First-principles data

formula & space group & method & formation energy from the elements [eV atom⁻¹] \\
\hline
NiMn & P4/mmm & DFT-PBEsol & -0.10 \\